1. pristine Cu(111), reaction HfCl4 → HfCl3* + Cl* at a full inhibitor layer of benzoic acid (bound by PhCOOH → C7H5O2* + ½ H2; 5.4 per nm²), less one molecule per cell,, 1.48 nm² supercell, gas pressure 10 Pa: transition-state theory on optB88-vdW//r²SCAN+rVV10 (remark: not checked against measurements; from a constrained structure, not a true saddle; the inhibitors move aside, over an unknown barrier; the top may be a constrained point on the way into the layer; with estimated vibrations) log k (base 10, k in s⁻¹) for the surface reaction from the adsorbed state at 250 °C -0.2